Simulation summary

| compound | system | functional | remark | O 1s binding energy shift in the initial-state approximation, relative to the O mean in the pristine film [eV] | initial-state O 1s core-level binding energy shift relative to the same atom in the defect-free structure [eV] |
|---|---|---|---|---|---|
| low-density non-crystalline InGaZnO4 (mass density 5.53 g/cm³) | O atom (bonded to 3 In and 1 Zn; 2.79 Å from the defect) at an O vacancy (charge 0; the missing O was bonded to 4 In; nearest metals In at 2.0 Å, In at 2.1 Å, In at 2.5 Å, In at 2.5 Å and Ga at 3.5 Å) | DFT-r2SCAN | not checked against measurements; a learned potential made the glass; with the core hole its sign may differ | 0.10 | 0.10 |